## TlMo2O2Cl7 in P-1, neutral Mo interstitial, 24-atom cell, from the pure elements
LDA results
remark: doubtful: it includes the strain energy of another functional's geometry
formation energy: 1.1 eV

## cubic intermetallic Ti₃Cu in Pm-3n, no. 223, neutral Cᵢ center, 32-atom simulation cell, Ti-rich chemical potentials
r2SCAN results
formation energy: 0.2 eV

## tetragonal BaCu₂Sb₂ (barium copper antimonide) in P4/nmm, no. 129, neutral V_{Sb} center (4-fold site), 30-atom supercell, referenced to the pure elements
optB88-vdW results
remark: doubtful: it includes the strain energy of another functional's geometry
formation energy: 0.5 eV

## tetragonal intermetallic Ir₂PtNiAl₄ in P4mm, no. 99, neutral V_{Al} center (next to 6 Al, 4 Ir and 4 Pt), 32-atom supercell, referenced to the pure elements
r2SCAN results
formation energy: 2.0 eV

## orthorhombic Zr₃Ge₃N₈ in Imm2, no. 44, neutral Liᵢ center, 28-atom supercell, referenced to the pure elements
PBEsol results
formation energy: -0.8 eV

## triclinic intermetallic Mg₈Rh₂Au in P-1, no. 2, neutral V_{Mg} center (next to 1 Au, 6 Mg and 3 Rh), 33-atom supercell, referenced to the pure elements
PET-OMat-S (machine-learned potential) results
formation energy: 1.0 eV

## CaZn2Al2 in I4/mmm, neutral Ca vacancy, 25-atom cell, from the pure elements
r2SCAN results
formation energy: 3.4 eV

## tetragonal Ca₂IrCuN (calcium iridium copper nitride) in P4/mmm, no. 123, neutral Cuᵢ center, 30-atom supercell, referenced to the pure elements
PBEsol results
formation energy: 0.8 eV